Compound, Symmetry, Case, Functional, Longest Rb bond length in the first coordination shell [Å], ⟨ε⊥⟩ [%]
K3RbGe2As4, Cm, +2% uniaxial deformation along [100], r2SCAN, 3.638, -0.456